{"formula": "first transition state of Ti-O bond breaking in the aqueous etching of TiO2 by HF (modeled with the Ti(OH)3-OTi(OH)3 cluster)", "case": "4 further explicit waters, etchant at 1 mol/L, a path on which the metal first binds the new group; at this point: Ti-F forms", "xc": "B3LYP-D4/C-PCM", "Ti(central)–O(leaving) bond length [Å]": 1.896, "magnitude of the unstable-mode frequency [1/cm]": 100, "internuclear distance of the nascent Ti–F bond [Å]": 2.814, "angle between the incoming and leaving groups at the reaction center [°]": 77}
{"formula": "third intermediate in the aqueous cleavage of the Ti-O bond of Ti(OH)3-OSi(OH)3 (a cluster model of a silicate of Ti) by H2O2 (keeping its O-O bond)", "case": "3 further explicit waters, etchant at 1 mol/L, a path on which the metal first binds the new group; at this point: with the bond whole and a new group other than water on the metal", "xc": "B3LYP-D4/C-PCM", "Ti(central)–O(leaving) bond length [Å]": 1.857}